Calculated properties

formula, symmetry, theory, absorption of a small sphere in water (400 to 700 nm) [μm²/μm³], absorption of a small sphere in water (700 to 1350 nm) [μm²/μm³]
NiSbAs, "P2/m, no. 10", r2SCAN, 10, 4.1
MnNbTi, "I4mm, no. 107", r2SCAN, 7.9, 3.8
PdRhSi2, "Pmc21, no. 26", r2SCAN, 10, 5.8
IrRh3La2Si4, "P-4m2, no. 115", r2SCAN, 19, 6.6
Mn2TaAl, P4/mmm, r2SCAN, 12, 5.4
Ni7Sc3Si4, "C2/m, no. 12", r2SCAN, 16, 5.4
Hf2CaP3, "P-3m1, no. 164", r2SCAN, 11, 11
TaZr3Sc3N8, "R-3m, no. 166", r2SCAN, 4.8, 28
PdNi3Ca2Ge4, "P-4m2, no. 115", r2SCAN, 29, 4.6
Ni2RhP, Cmcm, r2SCAN, 18, 5.3
MgRuPtSn, Pmmm, r2SCAN, 14, 6.4
AlIn4Mg15, "P4/mmm, no. 123", r2SCAN, 7.2, 1.6
Ca2Ir4InSn3, P-4m2, r2SCAN, 22, 5.2
Pt7Sb, "Fm-3m, no. 225", r2SCAN, 14, 3.5
Ba3Ag4Au4, Immm, r2SCAN, 32, 7.3
Sr3Pt8Sn, R3m, r2SCAN, 15, 5.6
Y2RuAuGa4, Amm2, r2SCAN, 14, 5.7
Cu2RhZr, "I-4m2, no. 119", r2SCAN, 11, 3.2
CoYSi3, "I4mm, no. 107", r2SCAN, 12, 3.9
Ga3PdLaGe, "I4mm, no. 107", r2SCAN, 13, 5.8
BiPdCa, "F-43m, no. 216", r2SCAN+rVV10, 10, 21
Al5Ga6Ag, "C2/m, no. 12", r2SCAN, 4.0, 1.7
Al4Rh3, "R-3m, no. 166", r2SCAN, 24, 7.1
Sn2Au3Sb2, "C2/m, no. 12", r2SCAN+rVV10, 12, 3.1
Zn3PdMg2, "R-3m, no. 166", r2SCAN, 16, 3.8
Zn2YbSrO2S2, "P3m1, no. 156", r2SCAN, 4.7, 3.0
MoWB2, "Pmc21, no. 26", r2SCAN, 15, 3.5
RuCaGe3, "I4mm, no. 107", r2SCAN, 19, 4.5
ZnMoNbTi, "P4mm, no. 99", r2SCAN, 10, 3.9
Ti8Sb, "I4/mmm, no. 139", r2SCAN, 14, 4.4
Mn3ZnGa2, P4/mmm, r2SCAN, 14, 5.6
Sn2Ca2As3, "C2/m, no. 12", r2SCAN+rVV10, 8.5, 3.0